Within DFT (PBEsol), HgCuNaGeSSe₃ in P1 is found to have a bulk modulus B0 of 43 GPa.

Within DFT (PBEsol), AlGa₄InP₆ in P3m1 is found to have a bulk modulus B0 of 81 GPa.

Within PET-OMAD-S (machine-learned potential), Sr₆Te₃S₂Se in C2 is found to have a bulk modulus B0 of 41 GPa.

Within DFT (PBEsol), RuCuAl4 in R-3m is found to have a bulk modulus B0 of 111 GPa.

zinc metastannate in R32 was studied in PET-OMAD-S (machine-learned potential), where its bulk modulus B0 equals 165 GPa.

In₃CoNi₂ in Cmmm was studied in DFT (PBEsol), where its bulk modulus B0 equals 123 GPa.

Within rVV10, V₄IBr₇ in P3m1 (remark: not the ground state) is found to have a bulk modulus B0 of 26 GPa.

AuSr₂O₂F in R-3m was studied in DFT (PBEsol), where its bulk modulus B0 equals 57 GPa.

Hf4ZrRh in P4/mmm was studied in DFT (PBEsol), where its bulk modulus B0 equals 124 GPa.

SnCdK₂Cl₆ in R-3 was studied in HISS+SOC, where its bulk modulus B0 equals 28 GPa.

Pd₂AgIn₄Sr in Immm was studied in HSE06 hybrid DFT, where its bulk modulus B0 equals 65 GPa.

Within PET-OMat-S+D3(BJ) (machine-learned potential), TlCs₃Cl₄ in I4/mmm is found to have a bulk modulus B0 of 15 GPa.

Within PET-OMAD-S (machine-learned potential), Mg4Cu4Sn3Sb in P-43m is found to have a bulk modulus B0 of 69 GPa.

Mo₂W₂ZrC₅ in P3m1 was studied in MACE-MPA-0 (machine-learned potential), where its bulk modulus B0 equals 364 GPa.

Within DFT-LDA, AlZnMgCa in F-43m is found to have a bulk modulus B0 of 51 GPa.

Within DFT (PBEsol), Rb2AsPS4 in P1 is found to have a bulk modulus B0 of 12 GPa.